We ran AM05 on K2GaBC2 (C2/m) and found that its electronic DOS in a window of about ±0.4 eV centered on the Fermi energy is 0.164 states/eV per atom.
When InKS₂ (I-4m2) is calculated with PET-OMat-S+D3(BJ) (machine-learned potential), the heat of formation is -1.04 eV atom⁻¹.
We ran PBEsol+DMFT on Ba2CuO3 (Immm) (-1.5% biaxial strain in the (001) plane) and found that its largest paramagnetic-state d-shell local moment at long times is 0.056 μ_B, its highest instantaneous on-site magnetic moment of the d electrons is 0.696 μ_B and its quasiparticle mass enhancement 1/Z is 1.225.
When TiBaLi₂O₄ (I-42m) (+1.5% uniaxial strain along [001], other dimensions held) is calculated with DFT (r2SCAN), the energy relative to the unstrained structure is 1.079 meV per atom and the uniaxial tensile stress (negative in compression) is 1.683 GPa.